Simulation summary

| Crystal | Space group | System | Theory | Result |
|---|---|---|---|---|
| MoSeTa | P4/nmm | - | rev-vdW-DF2 | net magnetic moment 0.0 μB/atom |
| RbMgVO4 | Pnma | start: r²SCAN | GW (G0W0@r2SCAN) | calculated band gap 6.8 eV |